Simulation summary

Crystal  System  Theory  Remark  Shortest Sn-Sn distance within the cluster [Å]  Shortest distance to a surface F atom [Å]  Net Bader charge on the cluster [e]  Net Hirshfeld spin moment on the cluster [μB]  Adhesion energy against the free cluster frozen in this shape (positive if bound) [eV]
Sn_4 on TiN(111):F, with F in all sites of the next N layer  lowest-energy flat-lying configuration  r2SCAN+rVV10  an idealized termination  2.83  3.15  0.14  0.0  0.63